Calculated properties

When H$_2$O$_2$ on Ir(111) with 2.5 Me-amd nm⁻² preadsorbed (1.61 nm² cell, Me-amd: N,N'-dimethylacetamidinate) is calculated with rev-vdW-DF2, the d(O–H) in the adsorbate is 1.00 Å and the r(O–O) within the adsorbate is 1.47 Å.